DFT results

hybrid DFT (HSE06) gives InMoHf2 in P4/mmm an E_f of -0.27 eV atom⁻¹. DFT (PBEsol) predicts that silver aluminium oxide (AgAlO2) in I-42d has an E_f of -1.88 eV atom⁻¹. hybrid DFT (HSE06) gives Y3O in P6_322 (remark: doubtful: it includes the strain energy of another functional's geometry) an E_f of -1.43 eV atom⁻¹. SevenNet-0 (machine-learned potential) predicts that Hg2SnGeP4 in I-4 has an E_f of 0.03 eV atom⁻¹. MACE-MPA-0 (machine-learned potential) gives ZnCuPtTi in I-4m2 an E_f of -0.50 eV atom⁻¹. r2SCAN+SOC predicts that Pd4Hf3Lu in Cm (remark: doubtful: it includes the strain energy of another functional's geometry) has an E_f of -0.74 eV atom⁻¹. PET-OMAD-S (machine-learned potential) predicts that V2H in C222 has an E_f of -0.20 eV atom⁻¹. DFT (PBEsol) gives Mg3Hf3Ir3InGa2 in Imm2 an E_f of -0.51 eV atom⁻¹. DFT (r2SCAN) predicts that Ag4ScY in C2/m has an E_f of -0.31 eV atom⁻¹. vdW-DF2 predicts that PtSnO4 in I4_1md (remark: doubtful: it includes the strain energy of another functional's geometry) has an E_f of -1.10 eV atom⁻¹. DFT (PBEsol) gives LiAsSe2 in R3m an E_f of -0.52 eV atom⁻¹. SevenNet-0 (machine-learned potential) predicts that CaSnS3 in R-3c has an E_f of -0.90 eV atom⁻¹.